DFT results

| Formula | System | Theory | Remark | Initial-state O 1s core-level binding energy shift relative to the O average in the defect-free film [eV] | ΔE_B(O 1s, initial state) with respect to the same site in the defect-free cell [eV] |
|---|---|---|---|---|---|
| amorphous InGaZnO4 | O atom (bonded to 1 In, 2 Ga and 1 Zn; 3.36 Å from the defect) at an O vacancy holding one H (charge -1; as H on metal; the missing O was bonded to 1 In, 2 Ga and 1 Zn; nearest metals Ga at 2.0 Å, Zn at 2.0 Å, Ga at 2.2 Å, In at 2.4 Å and Zn at 3.3 Å) | DFT (r2SCAN) | not checked against measurements; a learned potential made the glass; it may ionize in a larger cell; metals trap two of the electrons, and in HSE06 such forms are almost never as stable as charge +1; without the cell's charged background, about 0.2 eV higher per unit of positive charge; with the core hole its sign may differ | -0.41 | -0.15 |